r²SCAN predicts that NiAgGa$_4$ [P4/mmm, tetragonal] has a lattice constant a of 4.011 Å, a lattice constant c of 6.263 Å, a density of 7.342 g/cm³, a mean distance to the nearest neighbour of 2.466 Å, a shortest distance from Ni to its first shell of neighbours of 2.425 Å and a longest distance from Ni to its first shell of neighbours of 2.425 Å.